Computed values

When the etch step (*N)2GeF2 + HF(g) + H2O(g) → (*N)GeF3···*NH + H2O(g) (HF adding across the Ge-N back bond, with H2O as the proton's relay; once the site has reacted with 1 HF; Ge in place of the reacting Si atom; the site also has a dative bond to *NH2) on (0001) surface of β-Si3N4 terminated by NH2 (6.0 nm⁻²) and NH (6.0 nm⁻²) (1.50 nm² cell) is calculated with r2SCAN+rVV10, the energy of the highest occupied state of the initial slab, referenced to vacuum is -4.73 eV, the energy of the lowest unoccupied state of the initial slab, referenced to vacuum is -0.80 eV and the Δμz per cell (TS − initial surface, z pointing out of the surface) is -0.40 e Å. We ran ωB97M-V//ωB97X-D3(BJ) on the reactant complex of the gas-phase ligand exchange Si(CH3)3(N(CH3)2) + BH3 → SiH(CH3)2(N(CH3)2) + BH2CH3 (singlet) (remark: not checked against measurements) and found that its enthalpy relative to the separated reactants at 298 K is -141.7 kJ mol⁻¹. When Zr_Ta in a-Ru50Ta50 (mean over sites) is calculated with PBEsol on r2SCAN geometries (remark: not checked against measurements; a learned potential made the glass; only 2 sites gave a value), the substitution energy with bulk Zr and bulk Ta as reference states is -0.22 eV. When the reaction [C5H6O2]H* + RuCpEt(CO)2 → [C5H6O2]Ru(C5H5)(CO)2* + C2H6 (RuCpEt(CO)2 = dicarbonyl(cyclopentadienyl)(ethyl)ruthenium) at a full inhibitor layer of acetylacetone (enol) (bound by Hacac → C5H7O2* + ½ H2; 2.5 per nm²) on bare Ru(0001) surface (1.57 nm² cell, gas at 10 Pa) is calculated with transition-state theory on rev-vdW-DF2//r2SCAN+rVV10 (remark: not checked against measurements; an upper limit; assumes that the by-product leaves freely; the final products' energy is unknown; with estimated vibrations), the log10 of the net rate per site in s⁻¹ at 150 °C, ignoring competing reactions is -18.8, the log10 of the net rate per site in s⁻¹ at 250 °C, ignoring competing reactions is -15.8 and the log10 of the net rate per site in s⁻¹ at 350 °C, ignoring competing reactions is -13.7. We ran RPBE + defect scattering theory on O_i in hexagonal Al5W (P6322, no. 182) (remark: not checked against measurements; only the initial slope, as a whole at.% may add far less) and found that its average residual resistivity per at.% over crystal directions, dilute limit is 8.98 μΩ cm per at.%. We ran ωB97M-V//ωB97X-D3(BJ) on the gas-phase dissociation SnCl3(OPh)⁺ → SnCl3 + OPh⁺ (remark: not checked against measurements) and found that its D(0 K) is 2.75 eV. When the MoOF4···cyclo[OSiH2OSiH2] reactant complex leading to MoO(OSiH2OSiH2F)F3 in the gas phase (singlet; second reactant: a molecular model of a siloxane ring of two Si; surface modeled: silica) is calculated with r2SCAN-D4//ωB97X-D3(BJ) (remark: not checked against measurements), the enthalpy relative to the separated reactants at 298 K is -73.5 kJ mol⁻¹. When an O atom (bonded to 3 In and 1 Ga; 2.95 Å from the defect) at interstitial H (charge -1; as H on metal; nearest metals Ga at 1.7 Å, In at 2.0 Å, Ga at 2.7 Å, In at 3.3 Å and In at 3.3 Å) in amorphous In-Ga-O with In:Ga = 1:1 is calculated with r2SCAN meta-GGA (remark: not checked against measurements; a learned potential made the glass; usually not the lowest form at this charge; without the cell's charged background, about 0.2 eV higher per unit of positive charge; with the core hole its sign may differ), the initial-state ΔBE(O 1s) vs. the O mean in the defect-free film is -0.12 eV and the initial-state O 1s core-level binding energy shift relative to the same atom in the defect-free structure is -0.17 eV. When the gas-phase dissociative ionization e⁻ + LaCl2(OMe) → LaCl(OMe) + Cl⁺ + 2 e⁻ is calculated with ωB97M-V//ωB97X-D3(BJ) (remark: not checked against measurements), the thermodynamic threshold energy at 0 K is 18.39 eV. When an isolated neutral Sn–Ir atom pair (lowest electronic state found) is calculated with scalar-relativistic r2SCAN, the highest occupied molecular orbital (HOMO) energy at r = 1.5 Å is -4.82 eV, the highest occupied molecular orbital (HOMO) energy at r = 1.6 Å is -5.08 eV, the highest occupied molecular orbital (HOMO) energy at r = 1.8 Å is -5.07 eV, the highest occupied molecular orbital (HOMO) energy at r = 2 Å is -5.15 eV and the highest occupied molecular orbital (HOMO) energy at r = 2.2 Å is -4.98 eV. When MoCl5 adsorbed on a full inhibitor layer of bis(dimethylamino)dimethylsilane (bound by SiMe2(NMe2)2 + 2 H* → SiC4H13N* + C2H7N; 2.0 per nm²) on amorphous WO3 with an OH density of 4.1 nm⁻², as a model of native W oxide (1.46 nm² cell, gas at 10 Pa) is calculated with transition-state theory on optB88-vdW//r2SCAN+rVV10 (remark: not checked against measurements; one patch of a glass that a learned potential made; other bonds change too; with estimated vibrations), the log10 of the equilibrium fractional coverage of the molecular (non-dissociated) precursor state at 400 °C, ignoring its reactions is -7.2. When the gas-phase reaction Ta(OEt)5 + H2O → Ta(OH)(OEt)4 + EtOH is calculated with r2SCAN-D4//PBE0-D3(BJ) (remark: not checked against measurements), the ΔH_rxn at 298 K is 10.7 kJ mol⁻¹. When the gas-phase reaction AlH2F → AlH + HF is calculated with transition-state theory on ωB97M-V//PBE0-D3(BJ) with Lindemann falloff (remark: this method missed its lab check on main-group rates), the log10(k/s⁻¹) at 300 °C and 100 Pa N2 is -18.1. We ran transition-state theory on rev-vdW-DF2//r2SCAN+rVV10 on the reaction Mo(MeCp)(CO)2(NO) → O* + C8H7MoNO2* (Mo(MeCp)(CO)2(NO) = dicarbonyl(methylcyclopentadienyl)(nitrosyl)molybdenum) at a full inhibitor layer of butanethiol (bound by BuSH → C4H9* + S* + ½ H2; 2.7 per nm²) on bare W(110) (1.48 nm² cell, gas at 10 Pa) (remark: not checked against measurements; from a constrained structure, not a true saddle; its electronic state is in doubt; the inhibitors move aside, over an unknown barrier; the top may be a constrained point on the way into the layer; with estimated vibrations) and found that its Arrhenius activation energy for reaction from the adsorbed state (250 °C) is 0.91 eV, its log10 of the first-order rate constant for reaction of the adsorbed species, in s⁻¹, at 250 °C is 3.3, its log10 kr (reverse reaction, kr in s⁻¹) at 250 °C is -28.2 and its log10 of the reaction probability per surface collision at 250 °C is -9.1. When Fe_i in cubic aluminum arsenide (neutral, 2 unpaired electrons, 1e20 defects/cm³) is calculated with HSE06 (partly with r2SCAN force constants) + T-matrix and Boltzmann transport (remark: the same calculation in r2SCAN missed its lab check; leaves out scattering by the defect's spin or reorientation), the lattice thermal conductivity at 300 K with defect scattering from force-constant changes only (defect mass neglected) is 72.7 W m-1 K-1. We ran B2GP-PLYP-D3(BJ)//ωB97X-D3(BJ) on the electron-induced cleavage of a free PH(CF3) molecule into neutral PH, the CF3⁺ fragment ion and 2 outgoing electrons (remark: not checked against measurements) and found that its thermodynamic threshold energy at 0 K is 11.82 eV. We ran r2SCAN meta-GGA on orthorhombic Nb4V2Si5 (Ibam, no. 72) (r2SCAN structure, axes c < a < b) and found that its ⟨vF⟩ is 2.89 ×10⁵ m/s. We ran rev-vdW-DF2 on free-standing 2H-MoTe2 monolayer with Al at the Mo site (remark: not checked against measurements) and found that its formation energy of the neutral defect referenced to fcc Al and bcc Mo is 2.26 eV. When a near-interface Si dangling bond backed by three N, Si3N4 on the polar faces of GaN (5.1 Å into the amorphous Si3N4 from interface 2, the N face, (000-1), of GaN against Si3N4, total charge 0, reaction: Si-H + HF → Si-F + H2) is calculated with HISS (remark: one path at one site in one model; not checked against measurements), the Ea (forward) is 1.88 eV, the back-reaction barrier, Eb,rev is 0.85 eV and the energy difference between final and initial states, E_f − Ei is 1.03 eV. We ran HSE06 hybrid DFT on N on Si's site in zinc-blende SiGe (F-43m) (an ordered alloy, in its lowest form at each charge) (remark: not checked against measurements) and found that its relaxation volume in charge state +1 with the Fermi level at the valence band maximum is -21.7 Å^3, its relaxation volume ΔV_rel of the +1 charge state, Fermi energy at the conduction band edge is -24.5 Å^3, its strain derivative of the defect formation energy, dE_f/dε, for biaxial tension in the (001) plane, q = +1, EF at the VBM is 149 meV/% and its strain derivative of the defect formation energy under uniaxial tension along [110], charge state +1, Fermi level at the VBM is 72 meV/%. When the H⁺-consuming reaction of aqueous [GeCl2(OH)3]⁻ with Cl⁻ yielding [GeCl3(OH)2]⁻ + H2O is calculated with LC-ωPBE-D3(BJ)/SMD//B3LYP-D4 with no outer waters and a literature proton hydration energy (remark: not checked against measurements, and ωB97M-V/SMD's mean absolute error on binding constants is 8.1 log units), the log10 equilibrium constant (25 °C) is 4.9. We ran scalar-relativistic r2SCAN on an isolated neutral V–Ir atom pair (lowest electronic state found, spin-unrestricted) and found that its number of unpaired electrons (nα − nβ) at r = 0.3 Å is 4, its number of unpaired electrons (nα − nβ) at r = 0.35 Å is 2, its number of unpaired electrons (nα − nβ) at r = 0.4 Å is 0.00, its number of unpaired electrons (nα − nβ) at r = 0.45 Å is 2, its number of unpaired electrons (nα − nβ) at r = 0.5 Å is 4 and its number of unpaired electrons (nα − nβ) at r = 0.6 Å is 4. When GaCl3 adsorbed on a full inhibitor layer of aniline (bound by aniline → C6H6N* + ½ H2; 2.6 per nm²), less one molecule per cell, on bare Mo(110) surface (1.54 nm² cell, gas at 10 Pa) is calculated with transition-state theory on rev-vdW-DF2//r2SCAN+rVV10 (remark: not checked against measurements; with estimated vibrations), the log10 of the equilibrium fractional coverage of the molecular (non-dissociated) precursor state at 250 °C, ignoring its reactions is -0.1. When a Ga2Se3 monolayer in the α-In2Se3 structural family (relaxed from a polar start, fourfold metal below and sixfold above) is calculated with r2SCAN meta-GGA (remark: not checked against measurements), the valence band edge referenced to the upper vacuum level is -6.371 eV and the conduction band minimum relative to the top vacuum level is -4.932 eV. When an isolated neutral Ti–La atom pair (lowest electronic state found, relative to the separate atoms) is calculated with scalar-relativistic ωB97M-V (remark: not checked against measurements), the interatomic potential at 0.7 Å is 621.6 eV, the interatomic potential at 0.8 Å is 389.8 eV, the interatomic potential at 0.9 Å is 252.5 eV, the interatomic potential at 1 Å is 161.1 eV, the interatomic potential at 1.1 Å is 103.3 eV and the interatomic potential at 1.2 Å is 67.85 eV. We ran HSE06 + transition-state theory with r2SCAN prefactors on H interstitial in amorphous In-Ga-Zn-O (In:Ga:Zn = 1:2:1) (171-atom sample no. 7) (remark: a learned potential made the glass; the activation energy is too high, to judge by measurements) and found that its log10 of the defect diffusion coefficient in cm²/s for charge state +1 at 100 °C is -16.9, its log10 of the defect diffusion coefficient in cm²/s for charge state +1 at 200 °C is -13.6, its log10 of the defect diffusion coefficient in cm²/s for charge state +1 at 300 °C is -11.5 and its log10 of the defect diffusion coefficient in cm²/s for charge state +1 at 400 °C is -10.1. We ran r2SCAN-D4//ωB97X-D3(BJ) on the PBr⁻ + H dissociation channel of electron attachment to an isolated PHBr molecule (remark: not checked against measurements) and found that its thermodynamic threshold energy at 0 K is 1.81 eV. When the band of the Hf-Cl stretch of Cl bonded to two Hf (mixed with the skeletal bend at Hf bonded to Cl and six O; one mode per cell) at the reacting site after the step O-H* + HfCl4 → O-HfCl3* + HCl on hydroxylated m-HfO2(001) (7.6 μ-OH per nm²) (1.1 nm² cell) is calculated with DFT (PBEsol) (remark: such values missed their lab check in r2SCAN+rVV10; the product may have lower forms; less sure, as it couples to atoms that were held), the harmonic wavenumber is 311 cm^-1. When the reaction SnH4(g) + H* → SnH3* + H2(g) (exchange with a surface group; the two bonds swap partners) at a surface Ge atom on H/Ge(111) (1.25 nm² cell) is calculated with HSE06-D3(BJ)//r2SCAN+rVV10 (remark: not checked against measurements; other bonds change too; the product isn't quite the equation's), the ΔE_rxn from the separated reactants to the separated products is 0.21 eV, the energy of the adsorbed products relative to the separated reactants, before desorption is 0.16 eV and the E_des of the gaseous product is 0.06 eV. When the etch step (*O)2SiF2 + H(g) → (*O)SiHF2 + *O• (H• breaking the Si-O back bond, from the Si side; once the site has reacted with 1 HF) on α-cristobalite SiO2(101) with 4.9 F per nm² (1.63 nm² cell) is calculated with RPBE//r2SCAN+rVV10 (remark: not checked against measurements; other bonds change too), the reaction energy relative to the separated reactants is 1.41 eV. When Si/Ti-terminated Ti5Si3(0001) with adsorbed SiHCl3 is calculated with rev-vdW-DF2 (remark: the program warned about an electronic state), the adsorption-induced change in zero-point energy is -0.02 eV, the net adsorbate charge (Bader partitioning of the electron density) is -1.19 e, the adsorbate-induced work function change, one adsorbate per 1.44 nm² is 0.45 eV and the highest-frequency harmonic mode of the adsorbate is 1427 cm^-1. We ran rev-vdW-DF2 + harmonic transition-state theory on N migration (outward) at IrSi(011) (Si termination) (axes b < a < c, 1.3 N atoms/nm², from its most stable site up to 2.15 Å deep to that on the surface) (remark: not checked against measurements; a whole plane shifted sideways, so it may depend on the slab's size) and found that its decimal logarithm of the rate constant k in reciprocal seconds at 200 °C is 6.2, its decimal logarithm of the rate constant k in reciprocal seconds at 300 °C is 7.4 and its decimal logarithm of the rate constant k in reciprocal seconds at 400 °C is 8.3.